DFT results

formula, symmetry, method, remark, harmonic mean of the directional hole effective masses [m_0]
monoclinic K2GeSeTe, P2_1/m, BLYP, -, 0.507
triclinic HgHI, P1, HSE06+D3(BJ), doubtful, 2.096